First-principles data

When an O vacancy holding one H in amorphous In-W-Zn oxide (In:W:Zn = 3:1:2) (charge -1, with H bonded to Zn at 1.81 Å, In at 1.83 Å, and 2.78 Å from the nearest O) is calculated with r²SCAN (remark: a learned potential made the glass; this method's wavenumbers just missed their lab check), the frequency of the highest harmonic H mode is 1485 cm⁻¹ and the Bader charge on H is -0.41 e.

When gaseous AlF2 (name: aluminium difluoride) is calculated with binary-encounter-Bethe (BEB) theory on Hartree-Fock orbitals with an ωB97M-V threshold (remark: this method missed its lab check), the σ_max (total electron-impact ionization) is 4.35 Å².

When a shorted capacitor of wurtzite Al0.67Sc0.33N (0001) on Mo(110) and under Ti-ended TiN(111) (8 cation planes thick, ordered alloy with zigzag chains of the rarer cation, bcc Mo and rock-salt TiN strained to fit the film, abrupt single-domain model, polarized toward the top interface) is calculated with r²SCAN+rVV10 (remark: not checked against measurements; the top electrode is strained by up to 5.6%), the P⊥(mid-film)/P⊥(bulk) is 104 %.

We ran LDA on a (001) superlattice of perovskite SrZrO3 and BaZrO3 (1 and 1 cation planes in turn, stress-free, space group P21/m, pseudocubic axes a ≤ b) (remark: not checked against measurements) and found that its unit-cell edge length a is 4.088 Å, its b-axis length is 4.115 Å, its c-axis length is 4.106 Å, its formula unit volume Vfu is 69.08 Å3, its ⟨B–X–B⟩ angle (B = octahedral cation, X = bridging anion) is 161.1 degrees and its max. cell-angle deviation from 90° is 0.2 degrees.

When the reaction PH2* + H* → PH* + H2(g) (elimination from an adsorbed fragment; the group's H leaves with the other site's H) at the two atoms of one dimer (Ge-PH2 and Ge-H) on 2×1-reconstructed Ge(001), otherwise H-terminated (2.56 nm² cell) is calculated with r²SCAN+rVV10 (remark: the path's product lies well above the lowest), the zero-point energy correction to the reaction energy to the separated products is -0.18 eV.

When an ordered monolayer of the sulfonic acid C10H5F17O3S (R-SO3H → RSO3* + H*, R = 1H,1H,2H,2H-perfluorodecyl, H* on a surface anion) on rutile GeO₂, clean (110) surface (2.8 molecules per nm², 1 per cell) is calculated with optB88-vdW on rev-vdW-DF2 geometries (remark: this kind of calculation missed its lab check; sensitive to the slab's thickness; such changes were mostly too negative), the work function change upon coating (vacuum level shift, no band bending) is -0.97 eV.

When V_O + 2 H near the a-La₂O₃/a-SiO₂ interface (6.0 Å into the amorphous SiO2 from interface 1) is calculated with r²SCAN (remark: one site in one model; not checked against measurements), the passivation energy gain relative to 2 free H atoms (positive = bound), for charge +1 both with and without the added atoms is 4.93 eV, the passivation energy gain relative to 2 free H atoms (positive = bound), for charge 0 both with and without the added atoms is 5.93 eV, the E_bind(2 H) referenced to free atoms, positive for binding, at EF = midgap of a-La₂O₃ is 5.93 eV and the −ΔE for the capture of 2 free H atoms, EF at the CBM of a-La₂O₃ is 5.93 eV.

We ran HSE06 on r²SCAN geometries on an In atom (bonded to 5 O; to 6 O without the defect; 2.23 Å from the defect) at an O vacancy (charge +2; the missing O was bonded to 2 In and 2 Ga; nearest metals In at 2.1 Å, Ga at 2.2 Å, In at 2.2 Å, Ga at 2.5 Å and Ga at 3.7 Å) in amorphous In-Ga oxide (In:Ga = 2:1) (remark: such values missed their lab check, which had only other elements; a learned potential made the glass; the sign means little, as η is near 1) and found that its QCC C_Q for In-115 is 274 MHz.

We ran PBEsol on polar orthorhombic HfO₂ (space group 29) with cation-site Gd at 12.5% and compensating O vacancies on 3.12% of the O sublattice ((001) film at +2% biaxial strain, one quasi-random Hf28Gd4O62 cell, uniform polarization reversal with oxygen crossing the cation planes, through Pbcm) (remark: not checked against measurements) and found that its ferroelectric switching barrier is 179.7 meV per formula unit, its energy of the switched state relative to the initial state, with the dopant sites unchanged is 24.8 meV per formula unit and its Psp (half the switching charge along c) is 70.3 μC/cm2.

We ran r²SCAN on an In atom (with a share of the trapped electrons; neighbours O at 2.10, 2.42, 2.48, 2.49 and 2.56 Å; nearest metal Zn at 2.52 Å; 2.66 Å from the defect) at interstitial H (charge -1; as a hydroxyl; nearest metals Zn at 2.3 Å, Zn at 2.6 Å, In at 2.7 Å, In at 2.9 Å and In at 2.9 Å) in amorphous In-Ga-Zn oxide (In:Ga:Zn = 5:1:6) (remark: not checked against measurements; a learned potential made the glass; it may ionize in a larger cell; metals trap two of the electrons, and in HSE06 such forms are almost never as stable as charge +1; includes a lasting rearrangement of the glass; without the cell's charged background, about 0.2 eV higher per unit of positive charge; with the core hole its sign may differ) and found that its initial-state indium 1s core-electron binding energy minus its mean value in the film without defects is 0.41 eV and its In 1s binding energy shift without final-state effects, relative to the same atom in the absence of the defect is 0.24 eV.

When the solute Al on the (110) surface of W [Im-3m] (unreconstructed, with the step along [1-11], on the vicinal (5 4 -1) surface with terraces 11.6 Å wide, one Al per 8.2 Å of step, relative to Al in place of a top-layer W atom in the terrace's middle) is calculated with RPBE on rescaled PBEsol geometries (remark: not checked against measurements), the E_site (solute replacing W at the step edge) is -0.17 eV, the relative energy of the solute on a first-layer W lattice site at the base of the step is 0.82 eV, the site energy as a step-attached adatom (extra W atom referenced to the bulk) is -0.06 eV and the relative energy of the adatom-on-terrace configuration (additional W atom taken at the bulk energy per atom) is 0.72 eV.

When the reaction AsH3(g) → AsH2* + H* (dissociative adsorption; AsH2 goes to the Ga atom and H to the N atom) at two top atoms that face each other across a trough (bare Ga and bare N) on clean (101̄0) surface of GaN (1.32 nm² cell) is calculated with HSE06-D3(BJ)//r²SCAN+rVV10 (remark: r2SCAN+rVV10 missed its lab check on barriers), the activation energy with respect to the adsorbed reactant is 0.23 eV, the relative energy of the transition state (zero = separated reactants) is -0.77 eV and the reverse barrier is 1.44 eV.

We ran PBEsol at r²SCAN's lattice on gallium-site boron paired with gallium-site tin (B_Ga–Sn_Ga) in cubic GaAs (charge +1, Cs symmetry, local vibrational mode: the highest of 3) and found that its vibrational wavenumber in the harmonic approximation using a cell with 64 sites and a single k point is 515 cm⁻¹.

When S on N's site next to S on N's site in wurtzite AlN [P63mc] (charge -1, spin 1/2, about Cs symmetry, nucleus: Al with 3 N at 1.89 to 1.90 Å and 1 S at 2.25 Å, with the most spin) is calculated with HSE06 (remark: the isotropic part lacks core polarization), the principal ²⁷Al hyperfine coupling of smallest magnitude is 263 MHz, the intermediate-magnitude principal component of A(²⁷Al) is 264 MHz and the largest-magnitude principal value of the ²⁷Al hyperfine tensor is 356 MHz.

When the aqueous cleavage of the Si-O bond of Si(CH₂OH)(OH)₂-OSiH₃ (a cluster model of a low-k film or a silane's monolayer) by OH⁻ (3 further explicit waters, etchant at 1 mol/L, associative path) is calculated with LC-ωPBE-D3(BJ)/SMD//B3LYP-D4 (remark: this method missed its lab check; the change with temperature is unreliable), the base-10 logarithm of the per-bond Eyring rate in s⁻¹ at 80 °C and an etchant concentration of 1 mol L⁻¹ is 4.9.

We ran PBEsol at r²SCAN's lattice on oxygen-site sulfur (S_O) in β-Ga₂O₃ [C2/m] (charge +2, at a 3-fold site of O, C1 symmetry, atom: the defect's S, with 1 O and 3 Ga as neighbours) and found that its ωE (stiffest axis, all other atoms clamped) is 444 cm⁻¹.